First-principles data

r2SCAN shifted to the HSE06 gap run on Ag2ZnO4 (I41/a) finished: refractive index for 589 nm light polarised normal to the c axis = 3.44, index of refraction for c-polarized light (589 nm) = 3.56
DFT (r2SCAN) run on Ca₃Ga₂ (C2/c) finished: partial DOS of Ca 3d states at E_F per eV and Ca atom = 0.40, partial DOS of Ga 4s states at E_F per eV and Ga atom = 0.028, partial DOS of Ga 4p states at E_F per eV and Ga atom = 0.67
DFT (r2SCAN) run on Au₂Ga₃Mg₃ (Cmcm) finished: compression modulus = 76 GPa
DFT (r2SCAN) run on Ca2NiZn7 (P-4m2) finished: mean Bader basin volume V_Bader of Ca = 14.2 Å3, mean Bader basin volume V_Bader of Ni = 17.7 Å3, mean Bader basin volume V_Bader of Zn = 18.9 Å3
DFT (r2SCAN) run on Al₃AuHf₂ (R3̄m) (remark: metallic, and in good metals electrons carry most of the heat) finished: bulk/shear modulus ratio = 1.49, v_l = 5.13 km/s, transverse acoustic velocity = 3.05 km/s, average sound velocity = 3.38 km/s, Debye temperature θ_D = 389 K, minimum lattice thermal conductivity = 0.94 W/m-K
DFT (r2SCAN) run on Ge₃Nb₂Ti₃ (P6₃/mcm) finished: unscreened plasma frequency = 2.64 eV, root-mean-square Fermi velocity = 2.62 ×10⁵ m/s, bulk resistivity × electron mean free path = 21.1 ×10⁻¹⁶ Ω m², smallest principal plasma frequency = 1.90 eV, plasma frequency along the direction where it is highest = 3.71 eV, resistivity scaling figure of merit ρλ for the best axis = 13.9 ×10⁻¹⁶ Ω m²
DFT (r2SCAN) run on CoMgNiZr (F4̄3m) finished: real permittivity ε′ at 633 nm = -0.04, dielectric loss factor ε″ at 633 nm wavelength = 22
r2SCAN+rVV10 run on C₉H₉BN₆O₃ (P6₃/m) finished: bulk/shear modulus ratio = 3.37, v_l = 3.82 km/s, transverse acoustic velocity = 1.76 km/s, average sound velocity = 1.98 km/s, Debye temperature θ_D = 279 K, minimum lattice thermal conductivity = 0.91 W/m-K